Formula & Space group & Case & Functional & Remark & Total spin moment per cell [μB] & Maximum local spin moment [μB] \\
\hline
beta-cristobalite silica & I-42d & Ag on the Si site, 1 of 8 replaced & LAK & - & 3 & 0.809 \\
lithium cuprate & Immm & neutral interstitial Li, supercell size: 25 atoms & r2SCAN+D4 & - & 4 & 0.518 \\
Al2 N7 Sc4 Y1 & Cm & neutral Sc vacancy defect (site 4 of 4), supercell size: 42 atoms & RPBE & doubtful: the moment doesn't fit the electron count, so bands are partly filled on this k-mesh & 0.882 & 0.093 \\
α-PbO2-type zinc fluoride & - & neutral F vacancy defect, supercell size: 24 atoms & r2SCAN+rVV10 & - & 0.969 & 0.057 \\
Bi1 Na1 Se2 & R3m & neutral Se antisite on the Bi site, supercell size: 32 atoms & DFT-PBEsol & doubtful & 0.091 & 0.016 \\
rock-salt zinc oxide & - & Cr on the Zn site, 1 of 16 replaced & DFT-PBE & doubtful: the moment doesn't fit the electron count, so bands are partly filled on this k-mesh & 3.037 & 2.857 \\
Ge1 Si2 & P3m1 & In on the Ge site (site 2 of 2), 1 of 8 replaced & DFT-PBEsol & doubtful & 0.001 & 0.000 \\
Cd3Al2SnO8 & Cm & neutral Cd vacancy (site 2 of 3), 28-atom cell & DFT-PBEsol & - & 2 & 0.258 \\